S on O's site next to interstitial F in α-quartz SiO2 [P3221] (charge +1, atom: S with 1 F at 1.63 Å and 2 Si at 2.22 to 2.23 Å, part of the defect) was studied in HSE06 ΔSCF on r²SCAN geometries (remark: such values missed their lab check, which had only other elements), where its core-level S 2p binding-energy shift (relative to S on O's site at charge 0) equals 4.92 eV.
Within PBEsol ΔSCF on r²SCAN geometries, the V_S-C_S complex in 2H-MoS2 (2H polytype, at the measured lattice, charge 0, atom: S with 3 Mo at 2.38 to 2.42 Å, 3.3 Å from the defect) (remark: such values missed their lab check, which had only other elements) is found to have a core-level S 2p binding-energy shift (relative to the perfect crystal) of 0.02 eV.